Simulation summary

transition-state theory on rev-vdW-DF2//r2SCAN+rVV10 run on α-quartz SiO2(0001) with 9.7 geminal silanols per nm², reaction O-H* + AlMe3 → O-AlMe2* + CH4 (first ligand exchange), 1.44 nm² cell (remark: r2SCAN+rVV10 missed its lab check on barriers) finished: log10(k/s⁻¹) from the adsorbed state at 300 °C = 8.7, log10(k/s⁻¹) from the adsorbed state at 400 °C = 9.2